crystal & space group & system & functional & remark & result \\
\hline
BN & F-43m & Mn on B's site, charge 0, spin 2, about D2d symmetry, nucleus: N with 4 B at 1.54 to 1.57 Å, 3.99 Å from the atom with the most spin, mean of 4 alike & PBEsol on HSE06 geometries & the ground state is unsure & isotropic ¹⁴N hyperfine coupling a 1.41 MHz; axial ¹⁴N hyperfine coupling b (A∥ = a + 2b) 0.23 MHz; quadrupole coupling eQVzz/h of ¹⁴N -0.42 MHz; net spin on the atom (in its Voronoi cell) 0.011 electrons \\
AlN & - & yttrium atom occupying an aluminum lattice site adjacent to an aluminum vacancy (YAl–VAl), charge -2, spin 1/2, about Cs symmetry, nucleus: N with 4 Al at 1.87 to 2.23 Å, 2.82 Å from the atom with the most spin & r²SCAN on HSE06 geometries & in a test radical the isotropic part was over 25% off the all-electron value & isotropic ¹⁴N hyperfine coupling a 10.9 MHz; axial ¹⁴N hyperfine coupling b (A∥ = a + 2b) 3.43 MHz \\
GaN & - & boron atom occupying a gallium lattice site adjacent to interstitial gallium (B_Ga–Ga_i), charge 0, spin 1/2, about Cs symmetry, nucleus: N with 4 Ga at 1.94 to 1.95 Å, 3.74 Å from the atom with the most spin, mean of 2 alike & r²SCAN on HSE06 geometries & in a test radical the isotropic part was over 25% off the all-electron value & isotropic ¹⁴N hyperfine coupling a 11.2 MHz; axial ¹⁴N hyperfine coupling b (A∥ = a + 2b) 1.43 MHz \\